Computed values

Al(CH3)2Cl on Al-terminated RuAl(100)
functional: rev-vdW-DF2
adsorption-induced change in zero-point energy: 0.03 eV
total net Bader charge summed over the adsorbate atoms: -0.38 e
adsorbate-induced work function change, one adsorbate per 1.07 nm²: 0.31 eV
highest harmonic wavenumber of the adsorbate: 3003 cm⁻¹

H interstitial at the asymmetric Σ75 (3 -4 0)/(2 -11 10) grain boundary in fcc Cu (misorientation 52.2°), stability rank 1 (of 151 sites, from the most stable down) by ML interatomic potential, 1.04 solute atoms per nm² of area
functional: GGA-PBEsol
remark: not checked against measurements; may depend on the cell's size
segregation energy relative to the most stable bulk Cu site (negative = bound): -0.23 eV

amorphous phase of In-Ga-Zn-O with 5:1:3 cation stoichiometry, Zn atom (bonded to 5 O at 1.99 to 2.20 Å), melt-quench model no. 3, without defects
functional: r2SCAN with semicore states
remark: such values missed their lab check; a learned potential made the glass
C_Q(⁶⁷Zn): 14.2 MHz

trigonal SrGe2, after r2SCAN structural relaxation
functional: PBEsol + Boltzmann transport with a constant mean free path
remark: the same calculation in r2SCAN missed its lab check; the mean Hall coefficient's sign depends on the scattering that is assumed; so anisotropic that a polycrystal's value can lie far from the mean
ordinary low-field Hall coefficient R_H for B ∥ a at 295 K (negative for electrons): -18.8 ×10⁻¹⁰ m³/C
ordinary weak-field Hall coefficient at 295 K with the field along the c axis (negative for electron-like carriers): -12.8 ×10⁻¹⁰ m³/C
directional mean of the ordinary Hall coefficient for ω_cτ ≪ 1 at 295 K (R_H < 0 for electrons): -16.8 ×10⁻¹⁰ m³/C

clean Si(001)-2×1, strained by +3.0% in its plane, reaction Al (adatom) + Si (top layer) → Al (top layer) + Si (adatom) (an adatom's exchange into the top layer), 2.51 nm² cell
functional: HSE06-D3(BJ)//r2SCAN+rVV10
remark: not checked against measurements; a bare dimer is flat rather than buckled in some state; its electronic state is in doubt; on this stretched face a flat dimer may be lower
energy of the products relative to the reactants: 0.04 eV

monoanion [InCl3(OH)(H2O)2]⁻ in water solution, singlet with a distorted octahedral ligand arrangement
functional: ωB97M-V/SMD//B3LYP-D4 with no outer waters
HOMO energy level (E_HOMO): -9.897 eV
energy of the lowest unoccupied molecular orbital (which may be diffuse): 0.239 eV
solvation free energy (continuum model): -305.8 kJ mol⁻¹
dipole moment about the center of mass: 12.94 D

(0001) surface of β-Si3N4 bearing 6.0 NH2 and 6.0 NH per square nanometer, band of the symmetric C-H stretch of CH3 bonded to O (one mode per cell) at the reacting site after the step N-H* + Hf(MeCp)2Me(OMe) → N-Hf(MeCp)2(OMe)* + CH4, 1.5 nm² per periodic cell
functional: GGA-PBEsol
remark: not checked against measurements; the product may have lower forms; rough, from few k-points
IR intensity per cell summed over both in-plane directions: 120 km/mol

monoclinic ZrO2 (P21/c), oxygen-site tellurium (Te(O)), O site with 3 Zr ligands, mean bond length 2.09 Å, net spin moment 1 μB when the charge is +3 and 0 μB when it is +2, metastable geometry at charge +3
functional: r2SCAN + one-dimensional multiphonon theory with HSE06 coupling
remark: it has rearranged away from the named sites; one charge is never the lowest (negative U); other routes probably dominate; such values missed their lab check badly, and real capture can be far faster
electron trapping cross-section at 300 K, direct multiphonon mechanism, trap charge +3 before capture: 1.9e-23 cm²

the gas-phase reaction [Ga(NH2)]2 → 2 Ga(NH2)
functional: ωB97M(2)//PBE0-D3(BJ)
remark: not checked against measurements
dissociation enthalpy (T = 298 K): 81.1 kJ mol⁻¹

InGaZnO4 with an amorphous structure, O atom (bonded to 1 Ga and 2 Zn; to 1 In, 1 Ga and 2 Zn without the defect; 3.21 Å from the defect) at an O vacancy holding one H (charge -1; as H on metal; the missing O was bonded to 3 In and 1 Zn; nearest metals Zn at 1.5 Å, Zn at 1.7 Å, Zn at 1.8 Å, Zn at 2.4 Å and Zn at 3.2 Å)
functional: LAK on r2SCAN geometries
remark: such values missed their lab check; a learned potential made the glass; metals trap two of the electrons, and in HSE06 such forms are almost never as stable as charge +1; includes a lasting rearrangement of the glass
nuclear quadrupole coupling constant C_Q of ¹⁷O: -3.83 MHz

a-InZnO (In:Zn = 1:3), O atom (bonded to 2 In and 2 Zn; 2.63 Å from the defect) at an O vacancy (charge +2; the missing O was bonded to 4 In; nearest metals In at 2.2 Å, In at 2.5 Å, In at 2.6 Å, In at 2.6 Å and Zn at 2.9 Å)
functional: HSE06 on r2SCAN geometries
remark: such values missed their lab check; a learned potential made the glass
nuclear quadrupole coupling constant C_Q of ¹⁷O: 4.15 MHz

ZnSe (F-43m), Na interstitial at the (111) coherent twin boundary, rotational twin, defect charge q = +1
functional: r²SCAN
remark: not checked against measurements
minimum segregation energy over sites in the planar fault, for the side of the polar fault on which the defect has the lower energy, negative if bound to the fault: -0.319 eV

the gas-phase ion-pair formation e⁻ + Rh(NH2)3 → Rh(NH2)2⁺ + NH2⁻ + e⁻
functional: PBE0-D3(BJ)//ωB97X-D3(BJ)
remark: not checked against measurements; a ground state's spin is unsure
thermodynamic energy threshold E_thr at 0 K: 9.94 eV

an isolated pair of neutral Ti and Y atoms, lowest electronic state found, relative to the separate atoms
functional: scalar-relativistic CCSD(T)
remark: not checked against measurements
pair potential V(r) at r = 1.4 Å: 21.25 eV
pair potential V(r) at r = 1.5 Å: 13.12 eV
pair potential V(r) at r = 1.6 Å: 7.803 eV

Si substituting for Co at the coincidence interface of Si-terminated CoSi2(111) with bcc Ta(110), antisite density one per 1.22 nm², 5:8 coincidence cell, 24.7° rotation, Ta strained by 0.5% and -1.5%
functional: RPBE
remark: not checked against measurements; an idealized interface, with no sites tried inside the Ta
minimum segregation energy over all sites, relative to a substitutional site in bulk CoSi2 (negative if bound): -0.15 eV

reaction Al(acac)(CH3)* → Al(acac)* + CH3* on Mo(111), acac: acetylacetonate
functional: RPBE//rev-vdW-DF2
remark: this method puts whole depositions too far uphill
surface reaction energy ΔE, each adsorbate in its own cell: 0.20 eV